According to r²SCAN+U, spinel magnesium chromite has a lowest optical vibration of 209 cm⁻¹. At the r²SCAN+rVV10 level, Ba2SmInSe5 (barium samarium indium selenide) (space group No. 36) shows a lowest optical vibration of 36 cm⁻¹ and a highest vibration at Γ, with the longitudinal shift of 248 cm⁻¹. At the r²SCAN+rVV10 level, defect chalcopyrite mercury indium selenide shows a lowest optical vibration of 43 cm⁻¹ and a highest vibration at Γ, with the longitudinal shift of 231 cm⁻¹. At the r²SCAN+U+rVV10 level, V3MoO6 (vanadium molybdenum oxide) (space group No. 146) shows a lowest optical vibration of 212 cm⁻¹. According to r²SCAN+U, MgV4O10 (magnesium vanadium oxide) (space group No. 38) has a lowest optical vibration of 76 cm⁻¹. At the r²SCAN+U level, CrGeO5Y (space group No. 55) shows a lowest optical vibration of 108 cm⁻¹. According to r²SCAN+rVV10, cadmium indium selenide (space group No. 121) has a lowest optical vibration of 55 cm⁻¹ and a highest vibration at Γ, with the longitudinal shift of 237 cm⁻¹. At the r²SCAN+rVV10 level, orthorhombic O5TiY2 shows a lowest optical vibration of 87 cm⁻¹ and a highest vibration at Γ, with the longitudinal shift of 888 cm⁻¹.